DFT results

compound	symmetry	case	theory	remark	result
LaGaIn2O6	R-3	-	r²SCAN	doubtful	hole mass (harmonic mean over directions) 1.818 m_e
wurtzite CdS	P6$_3$mc, no. 186	uniaxial strain ∥ [0001]: -1%	PBEsol	-	energy relative to the unstrained cell 0.497 meV/atom; uniaxial stress, positive in tension -0.642 GPa